Computed values

crystal; space group; experimental value; functional; result
monoclinic yttrium indium tungsten oxide (YInWO6); P2/c; -; r2SCAN; "mass per unit volume 7.31 g/cm3; cohesive energy 6.20 eV/atom"
γ-MnS; -; "density = 3.248 g/cm³ (wurtzite); MnS (Fm-3m): cohesive energy = 185 kcal/mol (six-coordinate structure)"; r2SCAN; "mass per unit volume 3.38 g/cm3; energy relative to competing phases -96 meV per atom; cohesive energy 4.20 eV/atom"